formula & space group & case & theory & remark & result & observed \\
\hline
ScZn3 & P63/mmc & - & DFT-PBE & - & density of states within about 0.2 eV of the Fermi level 0.470 states/eV per atom & - \\
trigonal HgZnTeSe & P3m1 & - & PET-OMAD-S+D3(BJ) (machine-learned potential) & - & volume 27 Å³/atom & - \\
tetragonal Cs$_2$Ca$_2$BrCl$_5$ & I4/mmm & - & DFT (r2SCAN) & doubtful: it includes the strain energy of another functional's geometry & energy of mixing from CsCaBr3 and CsCaCl3 in the Pm-3m structure 2.662 meV/atom & - \\
orthorhombic Li$_2$AgAlN$_2$ & Pmn2$_1$ & (100)-oriented surface, 4.8 Å thick & HSE06@PBE & doubtful: the cells may differ in a second way, such as a distortion that only some of them made, so their differences needn't come from the stated change & ionization energy 4.3 eV & - \\
graphite (carbon) & P6$_3$/mmc & neutral vacancy (v$_{C}$) (site 1 of 2), 36-atom cell, chemical potentials of the pure elements & vdW-DF-cx & doubtful: it includes the strain energy of another functional's geometry & formation energy 7.9 eV & - \\
diantimony trisulfide & - & 2D sheet & hybrid DFT (HSE06) & - & calculated widest gap near the Fermi level 2.122 eV; calculated gap between filled and empty levels 2.122 eV & - \\
ε-diindium trisulfide & - & - & DFT-PBEsol & - & calculated smallest direct gap 0.718 eV & In2S3 (β, I41/amd): smallest direct gap 2.03 eV (300 K, optical) \\
orthorhombic TiNbO$_4$ & Cmmm & (010)-oriented surface, 13.5 Å thick & DFT-PBEsol & - & surface energy 0.6 J/m2 & - \\
triclinic Y$_2$ScAl$_5$N$_8$ & P1 & - & DFT-PBEsol & - & mean electron effective mass 0.39 m_e & - \\
Be4TeSe3 & P-43m & - & DFT (r2SCAN) & - & lattice constant a 5.296 Å & - \\
trigonal PbSnSSe & P3m1 & (11-20)-oriented surface, 8.2 Å thick & DFT (r2SCAN) & - & ionization energy 4.6 eV & - \\
orthorhombic MnCo$_3$ & Pmmm & (110)-oriented surface, 8.1 Å thick & DFT-PBE & - & spin polarisation near the Fermi level -29.83 %; largest spin moment on one atom 3.626 μB & - \\
monoclinic Hg$_2$Al$_3$InTe$_8$ & C2 & - & PBEsol+D3 & - & formation energy -0.3 eV/atom & - \\
monoclinic Sb$_2$SeTe$_2$ & Pm & 2D sheet, 1-layer & PBE+D3(BJ) & - & cleavage energy 0.4 J/m2 & - \\
Ti6GaPb & P-6m2 & neutral Ga-on-Ti antisite (site 1 of 2), 24-atom cell, from the pure elements & PET-MAD-S 1.6 (machine-learned potential) & - & formation energy 0.0 eV & - \\
monoclinic Zn$_3$CdS$_3$Se & Cm & - & DFT-PBEsol & - & hole mass (harmonic mean over directions) 0.349 m_e; energy of mixing from Zn4S3Se and Cd4S3Se in the Cm structure 17.97 meV/atom & - \\
rhombohedral Li$_{15}$ZnSi$_8$ & R3m & - & DFT (LDA) & - & density of states within about 0.4 eV of the Fermi level 0.195 states/eV per atom & - \\
InAl3O6 & R3 & Pb substituting for In, 1 in 4 & rSCAN & doubtful: it includes the strain energy of another functional's geometry & substitution energy 3.4 eV & - \\
monoclinic In$_5$P$_2$AsSb$_2$ & Cm & neutral missing indium atom (v$_{In}$) (next to 1 P and 3 Sb), 30-atom cell, chemical potentials of the pure elements & PET-OMat-S (machine-learned potential) & - & formation energy 1.9 eV & - \\
trigonal Pb$_3$C$_2$Ge & P3m1 & (11-20)-oriented surface, 4.0 Å thick & DFT-PBE & - & mean distance to the nearest neighbour 2.312 Å; distance between the film's outermost nuclei 3.365 Å; shortest distance between two atoms 2.201 Å & - \\
monoclinic SnGeSiN$_4$ & Pm & neutral antisite tin on the germanium sublattice (Sn$_{Ge}$) (site 1 of 2), 28-atom cell, chemical potentials of the pure elements & DFT-PBE & - & formation energy 1.2 eV & - \\
BiSbSeTe2 & C2/m & - & PBE+D3(BJ) & - & formation energy -0.2 eV/atom & - \\
Cu2Al3 & P-3m1 & - & DFT-PBE & - & formation energy -0.2 eV/atom & - \\
orthorhombic Ga$_2$Al$_3$P$_3$As$_2$ & Imm2 & (100)-oriented surface, 7.9 Å thick & PW91 & - & ionization energy 5.5 eV & - \\